DFT results

rhombohedral BaScSe2 (No. 166) | r2SCAN+rVV10 | optical dielectric constant (real part, 633 nm): 1.6 | Im(ε) at 633 nm: 1.2
tetragonal ZrTiMn2 (No. 123) | r²SCAN | optical dielectric constant (real part, 633 nm): -0.32 | Im(ε) at 633 nm: 11
tetragonal YNi2Sb2 (No. 129) | r²SCAN | optical dielectric constant (real part, 633 nm): 0.14 | Im(ε) at 633 nm: 19
monoclinic CaPtInSn (No. 12) | r²SCAN | optical dielectric constant (real part, 633 nm): 0.48 | Im(ε) at 633 nm: 18